{"compound": "hydroxylated monoclinic HfO2(-111) surface (2.3 terminal OH/nm², 2.3 bridging OH/nm²)", "system": "Hf atom (bonded to 4 O, and to 2 O of the surface) of intact adsorbed Hf(OtBu)4, coverage 0.57 × 10¹⁴ cm⁻²", "method": "r2SCAN+rVV10", "minimum bond distance r_min(Hf–O) [Å]": 1.93, "maximum Hf–O bond length [Å]": 2.16, "shortest adsorbate–surface Hf–O distance [Å]": 2.21, "largest Hf(adsorbate)–O(surface) bond distance [Å]": 2.30, "vertical position with respect to the top non-H surface atom prior to adsorption [Å]": 1.1}